1. (0001)-oriented ScFe6Ge4 surface (R-3m, #166), top layer half a plane of ScGe2, then 3 Fe: r²SCAN outer atoms move out from slab middle (Sc) -0.05 Å
2. ScTiCu4In2 (P4/mmm), (101) surface, ending in half a plane of In over Cu: r²SCAN work function 4.52 eV
3. 3R-MoSeS (R3m, #160), vacant molybdenum site (Va_Mo), in the growth environment that most promotes this defect: r²SCAN+rVV10 with HSE06 band edges (remark: further charges may be stable) formation energy with Fermi level in mid gap 3.90 eV
4. PbTi2O6 (C2/m, #12), native oxygen interstitial (O_i): r²SCAN with HSE06 band edges transition level above valence band (+1/0) 1.84 eV, transition level below conduction band (+1/0) 0.39 eV
5. (100)-oriented Sr2V3O8 surface (C2/m, #12), top layer Sr, then 4 O, from the bulk band edges: HSE06 (remark: The ionisation energy lies outside the usual range, so it may be wrong) ionization potential 2.68 eV
6. (010)-oriented Pr6RuBr10 surface (P-1, #2), top layer Br, then Br and Pr, from the bulk band edges: HSE06 (remark: 4f levels left out) ionization potential 4.13 eV
7. In2UI4Cl2 (C2/m, #12): r²SCAN+rVV10 energy above hull 91 meV/atom, cohesive energy 3.30 eV/atom, density 5.13 g/cm³, formation energy with spin-orbit coupling -1.097 eV/atom
8. BaSi7P10 (P1, #1), antisite silicon on the phosphorus sublattice (Si_P), 1a site (0.92, 0.64, 0.17), most favorable growth conditions for the defect: r²SCAN with HSE06 band edges (remark: further charges may be stable) formation energy with Fermi level in mid gap 0.91 eV
9. MgZn2N2 (P-3m1, #164), iron at the magnesium position (Fe_Mg), in equilibrium with the host's decomposition products: r²SCAN with HSE06 band edges (remark: further charges may be stable) formation energy with Fermi level in mid gap 0.98 eV
10. Ba2MgB6O12 (R-3), Si on B's site: r²SCAN with HSE06 band edges transition level above valence band (+1/-1) 4.34 eV, transition level below conduction band (+1/-1) 2.85 eV
11. CdGaSbSe (R3m, #160), nitrogen at the selenium position (N_Se): HSE06 transition level above valence band (0/-1) 0.03 eV, transition level below conduction band (0/-1) 0.94 eV
12. La4Bi2O9 (P1), La vacancy, site 1a at 0.05 0.68 0.36: r²SCAN with HSE06 band edges (remark: further charges may be stable) zero phonon line (electron capture at charge 0) 2.16 eV, relaxation energy (electron capture at charge 0) 1.18 eV, mean phonon energy (electron capture at charge 0) 69 meV, classical barrier to nonradiative capture (electron capture at charge 0) 0.20 eV, emission peak if radiative (electron capture at charge 0) 0.98 eV, emission width at 300 K (electron capture at charge 0) 0.72 eV
13. thortveitite (Sc2Si2O7) (C2/m), Mg on Sc's site: r²SCAN with HSE06 band edges (remark: further charges may be stable) unpaired electrons (charge 0) 1, unpaired electrons (charge -1) 0.00
14. Rh0.5Co0.5Ga (Pm-3m, #221), random-alloy phase: r²SCAN mean sizes of spin moments in atomic spheres (Co) 1.02 μB, mean sizes of spin moments in atomic spheres (Rh) 0.07 μB
15. cubic BN, vacancy–hydrogen complex (Va_B–H_i): HSE06 net spin moment (charge +1) 1 μB, net spin moment (charge 0) 2 μB, net spin moment (charge -1) 1 μB, net spin moment (charge -2) 0 μB
16. ScRuGa (Imma), (110) surface, ending in Sc over RuGa: r²SCAN work function 3.38 eV